Relaxed structures from a DFT study of the As vacancy at the As core of the perfect 60° dislocation in GaAs (F-43m)

They can include metastable forms and reference structures, such as a clean host or a free molecule. Learned potentials proposed many of the starting structures, and made any amorphous part.

The defect in the dipole's cell (As287Ga288, charge -3), relaxed in r2SCAN:
575
Lattice="18.9511 -19.7375 -0.8986 22.6495 19.7375 0.508 0 0 16.0337" pbc="T T T"
As 24.823 -0.428 -0.221
As 23.021 -3.708 0.016
Ga 18.328 -2.891 0.011
Ga 25.327 -2.868 0.014
Ga 23.184 -6.171 0.144
As 16.09 -3.75 0.092
As 20.642 -16.862 0.199
Ga 23.022 -16.029 0.195
As 23.186 -13.561 0.23
As 25.605 -10.279 0.231
Ga 20.928 -9.452 0.219
As 20.876 -6.992 0.163
As 27.96 -6.929 0.21
Ga 16.269 -6.182 0.219
As 30.346 -3.44 0.181
Ga 16.12 -16.032 0.258
As 16.274 -13.576 0.317
Ga 25.551 -12.769 0.251
Ga 18.578 -12.74 0.257
As 18.624 -10.285 0.261
Ga 27.954 -9.448 0.277
Ga 30.302 -5.991 0.286
Ga 11.793 -2.606 0.304
Ga 14.068 -9.467 0.376
As 14.014 -7.047 0.375
As 11.783 -10.274 0.502
Ga 32.879 -2.737 0.495
Ga 9.549 -6.176 0.604
As 7.234 -6.953 0.71
As 9.612 -3.751 0.676
As 40.429 -0.436 0.652
As 33.521 -0.315 0.715
Ga 35.922 0.443 0.668
Ga 5.188 -2.842 0.847
As 36.462 2.872 0.828
Ga 8.224 0.295 0.904
As 5.76 -0.439 1.038
Ga 1.195 0.44 1.037
Ga 32.129 3.973 1.008
Ga 34.438 7.055 0.955
As 8.796 2.735 1.136
As 32.126 6.367 1.06
As 29.891 3.126 1.17
Ga 29.849 10.36 1.159
Ga 11.319 3.404 1.281
As 11.307 5.965 1.264
Ga 13.638 6.887 1.34
Ga 27.572 7.119 1.253
As 13.653 9.416 1.286
As 27.552 9.546 1.26
Ga 25.337 13.602 1.334
Ga 25.454 3.757 1.415
As 18.397 6.139 1.421
As 25.324 6.209 1.357
Ga 20.703 6.978 1.411
As 20.667 9.44 1.382
Ga 15.993 10.254 1.356
Ga 22.972 10.286 1.353
As 16.062 12.745 1.357
As 23.032 12.742 1.378
Ga 18.419 13.551 1.397
As 25.516 16.05 1.409
As 16.25 2.807 1.495
As 23.217 2.869 1.515
Ga 18.547 3.677 1.507
As 18.623 16.016 1.453
Ga 20.994 16.864 1.462
As 14.541 -0.571 1.683
Ga 16.735 0.384 1.722
Ga 23.623 0.424 1.742
As 21.369 -0.438 1.767
As 28.276 -0.352 1.779
As 19.527 -3.718 2.033
Ga 21.801 -2.879 1.992
Ga 30.282 0.892 2.019
As 26.611 -3.655 2.06
Ga 14.966 -2.951 2.133
Ga 28.96 -2.762 2.121
As 17.198 -16.881 2.248
Ga 19.534 -16.024 2.211
Ga 22.038 -12.736 2.234
As 22.093 -10.27 2.225
Ga 24.424 -9.454 2.226
As 17.423 -7.012 2.223
As 24.392 -6.978 2.163
Ga 19.702 -6.171 2.161
Ga 26.72 -6.136 2.189
As 19.708 -13.565 2.254
Ga 15.176 -12.723 2.336
As 29.12 -10.332 2.301
Ga 17.483 -9.456 2.269
As 31.478 -6.897 2.318
As 12.739 -3.789 2.305
As 15.197 -10.288 2.364
Ga 12.871 -6.204 2.377
Ga 10.637 -9.475 2.519
Ga 33.854 -6.126 2.457
As 34.022 -3.643 2.503
As 10.618 -7.07 2.572
Ga 36.453 -2.864 2.564
Ga 6.097 -6.172 2.736
Ga 8.509 -3.034 2.742
As 36.982 -0.432 2.663
Ga 39.355 0.42 2.664
As 6.201 -3.746 2.824
Ga 32.569 0.721 2.758
Ga 35.454 3.79 2.853
As 35.534 6.217 2.936
As 9.103 -0.673 3.019
As 2.287 -0.414 3.026
Ga 4.679 0.43 3.034
As 33.164 3.084 2.978
As 5.201 2.863 3.095
Ga 7.644 3.617 3.128
Ga 30.993 7.139 3.086
As 30.97 9.545 3.139
Ga 28.763 3.926 3.187
As 7.754 6.109 3.163
As 28.714 6.337 3.24
Ga 10.137 6.872 3.245
As 12.676 2.698 3.341
As 24.12 9.468 3.348
Ga 12.488 10.308 3.269
Ga 26.402 10.331 3.278
As 26.444 12.765 3.319
As 26.601 2.923 3.424
As 14.878 6.11 3.375
As 21.883 6.164 3.42
Ga 17.201 6.959 3.413
Ga 24.162 7.018 3.365
As 17.179 9.436 3.371
Ga 19.506 10.262 3.386
As 19.573 12.727 3.398
Ga 21.902 13.568 3.391
Ga 24.44 16.895 3.426
Ga 13.208 0.242 3.519
As 19.769 2.855 3.537
Ga 14.99 3.624 3.455
Ga 22.041 3.706 3.504
As 22.103 16.025 3.453
Ga 20.182 0.411 3.745
Ga 27.052 0.501 3.734
As 17.932 -0.451 3.771
As 24.825 -0.426 3.788
As 23.023 -3.707 4.024
Ga 18.358 -2.885 4.026
Ga 25.329 -2.867 4.023
As 16.131 -3.772 4.129
As 20.644 -16.86 4.206
Ga 23.023 -16.029 4.203
As 23.187 -13.561 4.238
As 25.606 -10.278 4.24
Ga 20.928 -9.452 4.227
As 20.879 -6.992 4.172
As 27.961 -6.927 4.218
Ga 16.279 -6.205 4.239
Ga 23.186 -6.17 4.152
As 30.346 -3.439 4.19
Ga 16.118 -16.031 4.264
As 16.273 -13.576 4.324
Ga 25.552 -12.768 4.261
Ga 18.577 -12.739 4.265
As 18.624 -10.284 4.268
Ga 27.955 -9.446 4.286
Ga 30.303 -5.991 4.295
Ga 14.063 -9.456 4.377
As 14.008 -7.031 4.369
Ga 11.675 -3.028 4.371
As 11.163 -0.654 4.373
As 11.779 -10.264 4.501
Ga 32.879 -2.738 4.503
Ga 9.48 -6.338 4.611
As 7.169 -7.03 4.721
As 9.482 -3.958 4.717
As 40.437 -0.434 4.656
As 33.518 -0.315 4.723
Ga 35.918 0.444 4.675
As 36.461 2.872 4.835
Ga 5.195 -2.846 4.856
As 5.738 -0.433 5.047
Ga 8.172 0.349 5.018
Ga 1.209 0.44 5.034
Ga 32.128 3.975 5.015
Ga 34.436 7.062 4.958
As 8.83 2.759 5.139
As 32.125 6.37 5.066
As 29.89 3.127 5.178
Ga 29.817 10.301 5.168
Ga 11.369 3.445 5.304
As 11.317 5.996 5.278
Ga 27.559 7.095 5.262
As 13.659 9.438 5.298
As 27.523 9.514 5.269
Ga 25.341 13.603 5.34
Ga 25.449 3.748 5.424
As 18.407 6.15 5.431
As 25.313 6.197 5.366
Ga 13.652 6.917 5.356
Ga 20.711 6.984 5.421
As 20.673 9.446 5.39
Ga 16.001 10.268 5.367
Ga 22.977 10.288 5.36
As 23.036 12.745 5.384
As 16.065 12.756 5.367
Ga 18.423 13.558 5.406
As 25.521 16.051 5.412
As 16.261 2.832 5.503
As 23.213 2.864 5.524
Ga 18.56 3.684 5.52
As 18.627 16.022 5.461
Ga 20.998 16.867 5.467
As 14.469 -0.538 5.629
Ga 16.696 0.388 5.72
As 21.38 -0.441 5.785
As 28.275 -0.351 5.789
Ga 23.631 0.423 5.756
As 19.537 -3.72 6.049
Ga 21.811 -2.882 6.006
Ga 30.282 0.892 6.03
As 26.613 -3.656 6.069
Ga 14.943 -2.935 6.097
Ga 28.96 -2.761 6.131
Ga 19.531 -16.024 6.216
Ga 22.037 -12.734 6.241
As 22.093 -10.269 6.232
Ga 24.425 -9.452 6.234
As 17.43 -7.022 6.239
As 24.393 -6.977 6.172
Ga 19.706 -6.174 6.171
Ga 26.722 -6.137 6.2
As 17.196 -16.88 6.254
As 19.707 -13.565 6.26
Ga 15.174 -12.722 6.341
As 29.121 -10.325 6.313
Ga 17.485 -9.465 6.28
As 31.479 -6.892 6.329
As 15.194 -10.286 6.365
Ga 12.875 -6.256 6.403
As 12.752 -3.847 6.381
Ga 10.637 -9.504 6.536
Ga 33.855 -6.122 6.467
As 34.022 -3.64 6.513
As 10.614 -7.106 6.59
Ga 36.453 -2.862 6.572
As 36.98 -0.43 6.669
Ga 39.352 0.421 6.665
Ga 6.08 -6.192 6.751
As 6.17 -3.763 6.844
Ga 8.476 -3.077 6.77
Ga 32.569 0.721 6.767
Ga 35.454 3.792 6.86
As 35.531 6.22 6.941
As 2.284 -0.411 7.032
As 33.164 3.085 6.985
As 9.063 -0.711 7.066
Ga 4.668 0.434 7.052
As 5.207 2.865 7.102
Ga 7.658 3.618 7.143
Ga 30.99 7.127 7.097
As 30.964 9.529 7.15
Ga 28.761 3.918 7.198
As 7.759 6.11 7.172
As 28.709 6.328 7.25
Ga 10.141 6.883 7.261
Ga 12.49 10.316 7.283
Ga 26.393 10.32 7.29
As 26.429 12.755 7.332
As 12.675 2.7 7.358
As 26.597 2.918 7.434
As 14.879 6.115 7.386
As 21.881 6.161 7.431
Ga 17.204 6.962 7.422
Ga 24.16 7.012 7.375
As 17.181 9.439 7.38
As 24.113 9.462 7.359
Ga 19.508 10.264 7.395
As 19.575 12.729 7.407
Ga 21.903 13.569 7.399
Ga 24.442 16.895 7.432
Ga 13.16 0.236 7.509
Ga 14.991 3.629 7.466
Ga 22.04 3.703 7.515
As 22.105 16.026 7.459
As 19.767 2.855 7.551
Ga 20.169 0.409 7.747
Ga 27.05 0.498 7.746
As 17.913 -0.449 7.766
As 24.822 -0.429 7.803
As 23.027 -3.709 8.037
Ga 18.345 -2.884 8.027
Ga 25.332 -2.869 8.033
As 16.11 -3.758 8.113
As 20.641 -16.86 8.209
Ga 23.02 -16.024 8.207
As 23.186 -13.558 8.243
As 25.606 -10.277 8.248
Ga 20.929 -9.455 8.236
As 20.88 -6.995 8.182
As 27.962 -6.93 8.23
Ga 16.272 -6.198 8.239
Ga 23.187 -6.172 8.162
As 30.347 -3.44 8.199
Ga 16.118 -16.03 8.273
As 16.271 -13.575 8.332
Ga 25.552 -12.766 8.269
Ga 18.578 -12.744 8.274
As 18.625 -10.291 8.278
Ga 27.956 -9.451 8.302
Ga 30.303 -5.991 8.307
Ga 14.068 -9.479 8.39
As 14.015 -7.06 8.389
Ga 11.647 -3.02 8.41
As 11.128 -0.65 8.415
As 11.781 -10.279 8.519
Ga 32.88 -2.736 8.514
Ga 9.476 -6.355 8.625
As 7.162 -7.039 8.733
As 9.467 -3.975 8.74
As 40.425 -0.435 8.659
As 33.521 -0.313 8.732
Ga 35.922 0.446 8.685
As 36.46 2.875 8.844
Ga 5.174 -2.851 8.878
Ga 1.188 0.442 9.035
Ga 32.128 3.97 9.025
Ga 34.437 7.051 8.971
As 5.71 -0.437 9.064
Ga 8.146 0.324 9.071
As 32.125 6.363 9.077
As 8.82 2.741 9.153
As 29.891 3.121 9.187
Ga 29.812 10.292 9.177
Ga 11.357 3.434 9.327
As 11.314 5.987 9.29
Ga 27.555 7.089 9.271
As 13.657 9.434 9.308
As 27.518 9.508 9.279
Ga 25.445 3.743 9.435
As 18.401 6.145 9.441
As 25.309 6.191 9.377
Ga 13.647 6.912 9.37
Ga 20.705 6.979 9.432
As 20.667 9.441 9.4
Ga 15.999 10.265 9.377
Ga 22.97 10.284 9.371
As 23.027 12.74 9.395
As 16.064 12.754 9.376
Ga 18.423 13.556 9.415
Ga 25.331 13.596 9.353
As 25.505 16.045 9.424
As 16.249 2.825 9.516
As 23.207 2.86 9.536
Ga 18.548 3.679 9.532
As 18.625 16.02 9.468
Ga 20.996 16.865 9.473
As 14.461 -0.545 9.624
Ga 16.686 0.379 9.725
As 21.355 -0.442 9.796
As 28.277 -0.355 9.798
Ga 23.613 0.419 9.766
As 19.53 -3.72 10.05
Ga 21.803 -2.882 10.01
Ga 30.284 0.888 10.039
As 26.613 -3.657 10.079
Ga 14.94 -2.936 10.099
Ga 28.961 -2.764 10.14
Ga 19.534 -16.027 10.226
As 22.093 -10.272 10.242
Ga 24.424 -9.455 10.243
As 17.426 -7.021 10.24
As 24.393 -6.98 10.181
Ga 19.703 -6.174 10.177
Ga 26.722 -6.138 10.208
As 17.198 -16.881 10.263
As 19.708 -13.568 10.27
Ga 22.038 -12.738 10.251
As 29.121 -10.343 10.326
Ga 17.484 -9.465 10.286
As 31.478 -6.9 10.34
Ga 15.175 -12.727 10.354
As 15.196 -10.292 10.383
Ga 12.874 -6.267 10.411
As 12.756 -3.861 10.386
Ga 10.636 -9.506 10.549
Ga 33.853 -6.127 10.478
As 34.024 -3.644 10.521
As 10.611 -7.109 10.606
Ga 36.454 -2.864 10.582
As 36.985 -0.432 10.678
Ga 39.357 0.42 10.679
Ga 6.074 -6.195 10.763
Ga 8.465 -3.082 10.794
Ga 32.571 0.72 10.778
As 6.159 -3.768 10.858
Ga 35.454 3.79 10.872
As 2.245 -0.413 11.033
Ga 4.61 0.445 11.044
As 33.164 3.084 10.997
As 35.532 6.218 10.955
As 8.993 -0.713 11.127
As 5.192 2.865 11.104
Ga 30.99 7.125 11.107
Ga 7.642 3.616 11.151
Ga 28.762 3.917 11.206
As 7.752 6.107 11.177
As 30.963 9.527 11.159
As 28.71 6.327 11.259
Ga 10.141 6.854 11.286
Ga 12.487 10.304 11.297
Ga 26.389 10.316 11.3
As 26.424 12.75 11.342
As 12.656 2.677 11.381
As 26.598 2.917 11.442
As 14.868 6.101 11.399
As 21.874 6.154 11.442
Ga 17.192 6.951 11.433
Ga 24.153 7.007 11.385
As 17.174 9.43 11.39
As 24.108 9.457 11.369
Ga 19.501 10.257 11.405
As 19.569 12.723 11.417
Ga 21.897 13.564 11.41
Ga 24.428 16.891 11.444
Ga 13.164 0.214 11.521
Ga 14.968 3.613 11.48
Ga 22.028 3.696 11.527
As 22.094 16.022 11.469
As 19.751 2.849 11.564
As 17.87 -0.456 11.792
As 24.822 -0.43 11.805
Ga 20.135 0.402 11.763
Ga 27.049 0.496 11.751
As 23.02 -3.71 12.043
Ga 18.344 -2.885 12.031
Ga 25.327 -2.87 12.04
As 16.117 -3.772 12.104
As 20.642 -16.862 12.223
Ga 23.022 -16.032 12.221
Ga 20.928 -9.454 12.244
As 20.878 -6.995 12.189
As 27.961 -6.93 12.237
Ga 16.272 -6.205 12.244
Ga 23.185 -6.173 12.169
As 30.347 -3.441 12.208
Ga 16.12 -16.033 12.282
As 16.273 -13.578 12.342
As 23.186 -13.564 12.254
Ga 25.551 -12.771 12.277
Ga 18.578 -12.742 12.283
As 18.623 -10.287 12.286
As 25.605 -10.28 12.257
Ga 27.955 -9.45 12.306
Ga 30.303 -5.992 12.313
Ga 14.065 -9.471 12.403
As 14.011 -7.05 12.405
Ga 11.64 -3.034 12.402
As 11.118 -0.667 12.372
As 11.779 -10.272 12.534
Ga 32.881 -2.738 12.521
Ga 9.474 -6.336 12.638
As 7.165 -7.035 12.741
As 40.431 -0.437 12.676
As 33.523 -0.316 12.741
Ga 35.924 0.443 12.693
As 9.456 -3.961 12.769
Ga 5.16 -2.853 12.89
As 36.462 2.871 12.853
As 5.623 -0.433 13.046
Ga 32.129 3.973 13.035
Ga 34.436 7.057 12.983
Ga 1.198 0.439 13.06
As 8.76 2.696 13.147
As 32.125 6.367 13.088
Ga 8.018 0.265 13.154
As 29.891 3.125 13.197
Ga 29.813 10.297 13.185
As 11.303 5.916 13.311
Ga 27.557 7.092 13.279
As 13.649 9.406 13.319
As 27.521 9.511 13.288
Ga 11.296 3.306 13.373
Ga 25.447 3.745 13.441
As 25.311 6.193 13.384
Ga 13.622 6.87 13.387
Ga 20.695 6.969 13.443
As 20.662 9.432 13.41
Ga 15.988 10.249 13.388
Ga 22.967 10.279 13.382
As 16.06 12.742 13.386
As 23.025 12.735 13.406
Ga 18.417 13.549 13.425
Ga 25.329 13.595 13.365
As 25.495 16.042 13.435
As 16.218 2.795 13.529
As 23.211 2.86 13.541
Ga 18.523 3.661 13.548
As 18.387 6.128 13.451
As 18.623 16.015 13.479
Ga 20.994 16.863 13.487
As 14.36 -0.565 13.719
As 21.366 -0.444 13.791
As 28.276 -0.353 13.805
Ga 16.606 0.349 13.76
Ga 23.62 0.419 13.767
Ga 21.798 -2.885 14.019
Ga 30.283 0.89 14.045
As 19.522 -3.719 14.06
As 26.611 -3.656 14.086
Ga 14.936 -2.945 14.068
Ga 28.959 -2.762 14.147
Ga 19.534 -16.026 14.237
As 24.391 -6.979 14.189
Ga 19.701 -6.172 14.184
Ga 26.72 -6.137 14.215
As 17.198 -16.882 14.273
As 19.707 -13.566 14.279
Ga 22.038 -12.737 14.259
As 22.092 -10.271 14.25
As 29.118 -10.337 14.328
Ga 17.483 -9.459 14.296
Ga 24.424 -9.455 14.25
As 17.423 -7.016 14.252
As 31.477 -6.9 14.346
Ga 15.176 -12.726 14.362
As 15.197 -10.291 14.391
Ga 12.865 -6.246 14.427
As 12.748 -3.839 14.395
Ga 33.853 -6.127 14.484
As 34.022 -3.644 14.53
Ga 10.635 -9.488 14.564
As 10.611 -7.088 14.619
Ga 36.453 -2.865 14.59
As 36.984 -0.433 14.688
Ga 39.356 0.419 14.689
Ga 6.095 -6.162 14.768
Ga 8.475 -2.896 14.781
Ga 32.57 0.72 14.784
As 6.201 -3.737 14.857
Ga 35.455 3.789 14.879
As 9.276 -0.619 14.99
As 33.165 3.083 15.004
As 35.534 6.216 14.962
As 2.265 -0.415 15.062
Ga 4.647 0.431 15.091
As 5.198 2.86 15.122
Ga 30.991 7.134 15.117
Ga 7.65 3.615 15.151
Ga 28.762 3.923 15.215
As 7.752 6.107 15.187
As 30.966 9.539 15.168
As 28.712 6.334 15.267
Ga 10.137 6.865 15.269
Ga 12.486 10.306 15.298
Ga 26.4 10.331 15.308
As 26.444 12.765 15.35
As 12.532 2.361 15.431
As 14.822 5.994 15.405
As 21.882 6.159 15.448
Ga 17.153 6.897 15.44
Ga 24.161 7.014 15.392
As 17.156 9.392 15.397
As 24.119 9.465 15.377
Ga 19.486 10.238 15.413
As 19.562 12.71 15.424
Ga 21.892 13.558 15.419
As 26.599 2.921 15.45
Ga 14.862 3.448 15.497
Ga 22.037 3.701 15.53
As 22.094 16.018 15.48
Ga 24.43 16.891 15.459
As 19.764 2.849 15.564
As 17.907 -0.457 15.776
Ga 12.929 -0.327 15.767
Ga 20.161 0.403 15.755
Ga 27.05 0.499 15.759
